## (110)-oriented Pd₄NiIn₅ surface in #123, 9.1 Å thin film
v2-sregTM results
work function: 4.53 eV

## Ti₃NbGe₈ in #21, neutral Ti vacancy defect (site 2 of 2), simulation box of 24 atoms
GGA-PBEsol results
density of electronic states g(E) within roughly 0.4 eV on either side of the Fermi level: 0.422 states/eV per atom

## In₅AlP₄As₂ in #6, neutral Al on the P site (site 4 of 4), simulation box of 24 atoms
HSE06 results
calculated largest Eg near the Fermi energy: 0.387 eV
calculated E_gap (HOMO-LUMO): 0.000 eV

## Pd₁₂Ag₃Cu in #123, neutral Ag vacancy defect (site 1 of 2), simulation box of 32 atoms
r²SCAN results
average outward relaxation of the first-neighbor shell around the defect: -0.055 Å
largest atomic shift in the host crystal: 0.087 Å